Simulation summary

At the r2SCAN+rVV10 level, the reaction Ru(C6H6)(chd) → C12H13Ru* + H* (by C-H scission; Ru(C6H6)(chd) = (benzene)(1,3-cyclohexadiene)ruthenium) at a full inhibitor layer of acetylacetone (enol) (bound by Hacac → C5H7O2* + ½ H2; 2.5 per nm²), less one molecule per cell, on clean Ru(0001) surface (cell footprint 1.57 nm²) (remark: a spectator ligand has slipped on or left its metal) shows a Bader charge of the reacting Ru atom at the transition state of 0.08 e, a Bader charge of the reacting C atom at the transition state of -0.27 e and a Bader charge of the reacting H atom at the transition state of -0.06 e.